DFT results

Crystal & System & Functional & Remark & Length of the breaking Mo-Br bond in the transition state [angstrom] & Bader charge on the adsorbate in the transition state (net) [e] & ZPE difference between transition state and initial state [eV] \\
\hline
bond-breaking step MoO$_2$Br$_2$* → MoO$_2$Br* + bromine adatom on molybdenum (321) with a preadsorbed CO density of 7.2 nm⁻² & 1.11 nm² cell & rev-vdW-DF2 & the saddle has no imaginary mode on a rigid slab; the layer rearranges into a higher form than its reference, and a lower one may exist & 3.75 & -2.06 & -0.01 \\